Calculated properties

With PET-OMAD-S (machine-learned potential), we obtain for the (100) surface of Hf4ZnSi [I422] (6.6 Å film) a surface energy γ of 2.28 J/m². Calculations on a (010) slab of MgCdZnO$_3$ [Cm, monoclinic] (thickness t = 10.0 Å) with DFT (PBEsol) yield a surface energy γ of 1.04 J/m². Experiment gives SiO2 (amorphous) a mean surface energy of 0.26 J/m² (siloxane (Si-O-Si) surface). Calculations on the (100) surface of SiO2 [Pna21] (10.2 Å film) with PET-MAD-S 1.6 (machine-learned potential) yield a surface energy γ of 2.20 J/m². Calculations on a (001) slab of altaite (PbTe) (thickness t = 9.8 Å) with PBE+SOC (remark: doubtful: it includes the strain energy of another functional's geometry) yield a surface energy γ of 0.19 J/m².